manganese selenide (P63/mmc), (11-20) facet, 9.4-Å-thick slab; r2SCAN meta-GGA (remark: not the ground state); electron work function: 4.6 eV
Bi2Sb2STe5, neutral Sb(Te) defect (site 1 of 5) in a sheet, 20-site supercell; r2SCAN meta-GGA (remark: doubtful); electron work function: 5.2 eV
Zn4Cu4Hf (I4/mmm), (100) facet, 4.2-Å-thick slab; r2SCAN meta-GGA (remark: doubtful); electron work function: 4.5 eV
CuNiCo2 (I-4m2), (100) facet, 3.5-Å-thick slab; HSE06 hybrid DFT (remark: doubtful: the run may have ended in a false, metastable or unconverged electronic or spin state); electron work function: 4.3 eV
Ni8Co4Fe (C2/m), (110) facet, 9.5-Å-thick slab; r2SCAN meta-GGA; electron work function: 4.4 eV
MnP-type tungsten phosphide, (010) facet, 9.7-Å-thick slab; rMS-RPBEl; electron work function: 4.3 eV
CuNiNb6 (I4/mmm), (100) facet, 6.9-Å-thick slab; DFT (PBEsol); electron work function: 4.5 eV
CoPt5, (110) film, about 8 Å thick ({100} on the underlying cubic axes), with Fe for the outermost Co; DFT (PBEsol); electron work function: 5.5 eV
Rh3MnSc2 (P-3m1), (11-20) facet, 8.8-Å-thick slab; r2SCAN meta-GGA; electron work function: 4.1 eV
Ga3Y (Pm-3m), (111) facet, 14.6-Å-thick slab; DFT (PBEsol); electron work function: 4.1 eV
AlCu2Ba, (10-10)-oriented film, film thickness ~7 Å, plane indexed on the ordered lattice, Ag replacing the outermost Cu atoms; r2SCAN meta-GGA; electron work function: 3.0 eV
BiSnAu (P3m1), (11-20) facet, 4.2-Å-thick slab; HSE06 hybrid DFT; electron work function: 4.5 eV